First-principles data

Q: What does r2SCAN+rVV10 give for a surface Ir atom (bonded to 9 Ir, and to N of the adsorbate; 0.1 Å above the adsorbate-free surface's top heavy atom) beside the adsorbed product of the step NMe2* → MeN=CH2* + H* (earlier: NMe2 is adsorbed alone) on clean (111) surface of iridium (0.98 nm⁻² coverage) (remark: the product may have lower forms)?
A: The minimum bond distance r_min(Ir–Ir) is 2.65 Å, the d_max(Ir–Ir) is 2.77 Å and the interatomic distance of the Ir-N bond (substrate to adsorbate) is 2.08 Å.